| formula | symmetry | case | functional | remark | result |
|---|---|---|---|---|---|
| ordered Sn₀.₅Si₀.₅O₂ | Cmmm | neutral fluorine interstitial (Fᵢ), 24-atom simulation cell | r2SCAN+D3(BJ) | - | theoretical maximum bandgap in the neighbourhood of the Fermi energy 1.812 eV; theoretical occupied-unoccupied gap 1.812 eV |
| ferroelectric RbH₂PO₄ | Fdd2 | sulfur substituting for oxygen (S_O) (next to 1 H and 1 P), sublattice concentration 1/16 | WC | - | theoretical maximum bandgap in the neighbourhood of the Fermi energy 4.448 eV; theoretical occupied-unoccupied gap 4.448 eV |
| Mg2Zn3S4Te | Cm | neutral Cu interstitial, 30-atom cell | r2SCAN meta-GGA | doubtful: the moment doesn't fit the electron count, so bands are partly filled on this k-mesh | theoretical maximum bandgap in the neighbourhood of the Fermi energy 0.201 eV; theoretical occupied-unoccupied gap 0.000 eV |
| rhombohedral perovskite KNbO₃ | - | sulfur substituting for oxygen (S_O), sublattice concentration 1/21 | r2SCAN+D3(BJ)-ATM | - | theoretical maximum bandgap in the neighbourhood of the Fermi energy 2.071 eV; theoretical occupied-unoccupied gap 2.071 eV |
| MgMoN2 | P63/mmc | Na substituting for Mg, 1 in 8 | r2SCAN meta-GGA | - | theoretical maximum bandgap in the neighbourhood of the Fermi energy 0.603 eV; theoretical occupied-unoccupied gap 0.000 eV |
| Ba1 O14 P4 V2 | P1̄ | fluorine substituting for oxygen (F_O) (site 5 of 7), sublattice concentration 1/28 | r2SCANh | - | theoretical maximum bandgap in the neighbourhood of the Fermi energy 1.629 eV; theoretical occupied-unoccupied gap 0.175 eV; net μ_spin per cell 9 μ_B; maximum spin magnetic moment on a single atom 1.997 μ_B |
| Al4 As5 Ga3 P2 | R3m | tellurium substituting for arsenic (Te_As) (site 1 of 5), sublattice concentration 1/15 | MVS | - | theoretical maximum bandgap in the neighbourhood of the Fermi energy 1.959 eV; theoretical occupied-unoccupied gap 0.000 eV |
| I2 S2 Zr1 | - | tellurium substituting for sulfur (Te_S) (site 2 of 2) in a sheet, sublattice concentration 1/12 | DFT (PBEsol) | - | theoretical maximum bandgap in the neighbourhood of the Fermi energy 1.171 eV; theoretical occupied-unoccupied gap 1.171 eV |
| KP2BiSe6 | P21 | Ge substituting for Bi, 1 in 4 | DFT (PBEsol) | doubtful: it relaxed to a cell whose proportions differ from the given one's by over 8% | theoretical maximum bandgap in the neighbourhood of the Fermi energy 1.623 eV; theoretical occupied-unoccupied gap 0.000 eV |
| Cd1 Hg1 Te7 Zn5 | R3m | - | HSE06 hybrid DFT | - | theoretical maximum bandgap in the neighbourhood of the Fermi energy 1.315 eV; theoretical occupied-unoccupied gap 1.315 eV |
| Ba2 Hf1 S4 | P2₁/m | phosphorus substituting for sulfur (P_S) (site 1 of 3), sublattice concentration 1/16 | HISS | doubtful | theoretical maximum bandgap in the neighbourhood of the Fermi energy 1.713 eV |
| Se1 Sr6 Te5 | C2/m | bismuth substituting for tellurium (Bi_Te) (site 1 of 3), sublattice concentration 1/15 | HSE06+SOC | doubtful | theoretical maximum bandgap in the neighbourhood of the Fermi energy 0.801 eV; net μ_spin per cell 0.390 μ_B; maximum spin magnetic moment on a single atom 0.125 μ_B; magnitude of the largest atomic orbital magnetic moment 0.077 μ_B |